Crystal & Space group & System & Theory & Hydrogen–phosphorus separation for the 4th to 6th closest neighbouring phosphorus atoms [Å] & k$_{stretch}$(H–P) for the 4th–6th nearest P [eV/Å²] \\
\hline
zinc-blende GaP & F-43m & interstitial H, charge -1 & HSE06 & 2.80 & 0.8 \\